{"formula": "cubic CuMgPtSn", "sg": "F-43m, no. 216", "xc": "HSE06", "DOS within ~0.2 eV of EF [states/eV per atom]": 0.206, "average electron speed at the Fermi level [10⁵ m/s]": 13.52, "arithmetic mean of the Voigt and Reuss shear moduli [GPa]": 28.72, "isotropic Young's modulus in the Voigt–Reuss–Hill (VRH) scheme [GPa]": 79.67, "elastic constant C11 [GPa]": 125.5, "elastic constant C12 [GPa]": 113.2}
{"formula": "orthorhombic AuCuIn2", "sg": "Amm2, no. 38", "xc": "WC", "DOS within ~0.2 eV of EF [states/eV per atom]": 0.335}
{"formula": "ScIr2Ga2", "sg": "I4/mmm", "case": "on the lattice of LaIr2Ga2", "xc": "PBEsol+U+SOC", "DOS within ~0.2 eV of EF [states/eV per atom]": 0.581}
{"formula": "tetragonal AgCu2W", "sg": "P4/mmm, no. 123", "case": "at the lattice parameters of WPd2Ag", "xc": "r²SCAN+SOC", "DOS within ~0.2 eV of EF [states/eV per atom]": 0.529, "average electron speed at the Fermi level [10⁵ m/s]": 4.427}
{"formula": "hexagonal ordered Ge0.5Sn0.5", "sg": "P-6m2, no. 187", "xc": "r2SCAN", "DOS within ~0.2 eV of EF [states/eV per atom]": 0.025}
{"formula": "A15 triniobium tin", "case": "-0.8% [001] uniaxial strain", "xc": "HSE06", "DOS within ~0.2 eV of EF [states/eV per atom]": 1.034}
{"formula": "cubic AgAuInMg", "sg": "F-43m, no. 216", "xc": "HSE06", "DOS within ~0.2 eV of EF [states/eV per atom]": 0.183, "average electron speed at the Fermi level [10⁵ m/s]": 16.22, "arithmetic mean of the Voigt and Reuss shear moduli [GPa]": 23.82, "isotropic Young's modulus in the Voigt–Reuss–Hill (VRH) scheme [GPa]": 65.27, "elastic constant C11 [GPa]": 92.62, "elastic constant C12 [GPa]": 79.55}
{"formula": "monoclinic MoRu2Si4Ti", "sg": "Pm, no. 6", "xc": "LDA", "DOS within ~0.2 eV of EF [states/eV per atom]": 0.673}
{"formula": "trigonal C2HfNZr2", "sg": "P-3m1, no. 164", "case": "at the lattice parameters of Zr2NbC2N", "xc": "LDA (VWN)", "DOS within ~0.2 eV of EF [states/eV per atom]": 0.175}
{"formula": "tetragonal Ag3Co", "sg": "I4/mmm, no. 139", "xc": "PBEsol", "remark": "not the ground state", "DOS within ~0.2 eV of EF [states/eV per atom]": 1.199, "average electron speed at the Fermi level [10⁵ m/s]": 2.117, "spin polarisation near the Fermi level [%]": -76.88, "arithmetic mean of the Voigt and Reuss shear moduli [GPa]": 40.55, "isotropic Young's modulus in the Voigt–Reuss–Hill (VRH) scheme [GPa]": 110.1, "elastic constant C11 [GPa]": 154.7}
{"formula": "Sr2Pt2Sn", "sg": "Immm", "xc": "rev-vdW-DF2", "DOS within ~0.2 eV of EF [states/eV per atom]": 0.562}
{"formula": "GaAl3N3Sb", "sg": "P3m1", "xc": "rVV10", "DOS within ~0.2 eV of EF [states/eV per atom]": 0.150}
{"formula": "orthorhombic AlOSc3", "sg": "Pmmm, no. 47", "xc": "optB88-vdW", "DOS within ~0.2 eV of EF [states/eV per atom]": 0.602}
{"formula": "CrB-type ScSi", "sg": "Cmcm", "xc": "r2SCAN", "DOS within ~0.2 eV of EF [states/eV per atom]": 0.482, "average electron speed at the Fermi level [10⁵ m/s]": 4.524}
{"formula": "orthorhombic BCV2", "sg": "Amm2, no. 38", "case": "at the lattice parameters of Ti2BC", "xc": "rVV10", "DOS within ~0.2 eV of EF [states/eV per atom]": 0.652, "average electron speed at the Fermi level [10⁵ m/s]": 3.266}
{"formula": "tetragonal InLa2MgN", "sg": "P4/mmm, no. 123", "xc": "LDA (VWN)", "DOS within ~0.2 eV of EF [states/eV per atom]": 0.395}
{"formula": "tetragonal AlRu3W2", "sg": "P4/mmm, no. 123", "case": "at the lattice parameters of Ti2Ru3Al", "xc": "r2SCAN", "DOS within ~0.2 eV of EF [states/eV per atom]": 0.997, "intraband plasma frequency ωp (isotropic average) [eV]": 5.273, "in-plane Drude plasma frequency [eV]": 6.064, "intraband plasma energy for polarisation parallel to the c axis [eV]": 3.139, "ρ × λ (directional average) [10⁻¹⁶ Ω m²]": 8.020, "ab-plane ρ × λ [10⁻¹⁶ Ω m²]": 6.426}
{"formula": "AgSn3", "sg": "P4/mmm", "xc": "HSE06", "DOS within ~0.2 eV of EF [states/eV per atom]": 0.423, "average electron speed at the Fermi level [10⁵ m/s]": 10.23, "arithmetic mean of the Voigt and Reuss shear moduli [GPa]": 4.73, "isotropic Young's modulus in the Voigt–Reuss–Hill (VRH) scheme [GPa]": 13.82, "elastic constant C11 [GPa]": 83.24, "elastic constant C12 [GPa]": 42.87}
{"formula": "NbAs2", "sg": "P6422", "xc": "HSE06", "DOS within ~0.2 eV of EF [states/eV per atom]": 0.442}
{"formula": "orthorhombic Sc3SeW2", "sg": "Immm, no. 71", "xc": "r2SCAN", "DOS within ~0.2 eV of EF [states/eV per atom]": 1.024}
{"formula": "tetragonal Ir5PTi", "sg": "P4/mmm, no. 123", "case": "at the lattice parameters of TiPt5P", "xc": "r2SCAN", "DOS within ~0.2 eV of EF [states/eV per atom]": 0.524}
{"formula": "cubic Mn4ScTi", "sg": "F-43m, no. 216", "xc": "r2SCAN", "remark": "doubtful", "DOS within ~0.2 eV of EF [states/eV per atom]": 0.445, "spin polarisation near the Fermi level [%]": 54.26, "max. atomic spin moment ms [μ_B]": 1.451}
{"formula": "tetragonal AgCu", "sg": "P4/nmm, no. 129", "case": "at the lattice parameters of RhCu", "xc": "HSE06", "DOS within ~0.2 eV of EF [states/eV per atom]": 0.201}
{"formula": "VMo2", "sg": "I4/mmm", "xc": "LDA", "DOS within ~0.2 eV of EF [states/eV per atom]": 0.531, "average electron speed at the Fermi level [10⁵ m/s]": 7.018}
{"formula": "Mg2IrSi2", "sg": "P4/mbm", "xc": "LDA", "DOS within ~0.2 eV of EF [states/eV per atom]": 0.160}
{"formula": "YNi3Ag2", "sg": "P6/mmm", "xc": "HISS", "DOS within ~0.2 eV of EF [states/eV per atom]": 0.388}
{"formula": "orthorhombic AgCaGe2Pt", "sg": "F222, no. 22", "case": "at the lattice parameters of SrPtAgGe2", "xc": "PBEsol+U", "DOS within ~0.2 eV of EF [states/eV per atom]": 0.469}
{"formula": "rhombohedral FeLiO6Pb2", "sg": "R3, no. 146", "xc": "PBEsol", "DOS within ~0.2 eV of EF [states/eV per atom]": 0.335, "spin polarisation near the Fermi level [%]": -70.61, "arithmetic mean of the Voigt and Reuss shear moduli [GPa]": 45.77, "isotropic Young's modulus in the Voigt–Reuss–Hill (VRH) scheme [GPa]": 114.1, "elastic constant C11 [GPa]": 193.4, "elastic constant C12 [GPa]": 80.21}
{"formula": "orthorhombic CNVZr3", "sg": "Imm2, no. 44", "case": "at the lattice parameters of Ti3VCN", "xc": "HSE06", "DOS within ~0.2 eV of EF [states/eV per atom]": 0.337}
{"formula": "tetragonal P2ScZr", "sg": "P4/mmm, no. 123", "xc": "rev-vdW-DF2", "DOS within ~0.2 eV of EF [states/eV per atom]": 0.356, "average electron speed at the Fermi level [10⁵ m/s]": 6.854}
{"formula": "tetragonal AgGaZr4", "sg": "I422, no. 97", "xc": "HSE06", "DOS within ~0.2 eV of EF [states/eV per atom]": 0.744}
{"formula": "orthorhombic SSb2Sc3", "sg": "Immm, no. 71", "case": "at the lattice parameters of Sc3As2S", "xc": "TPSS", "DOS within ~0.2 eV of EF [states/eV per atom]": 0.329}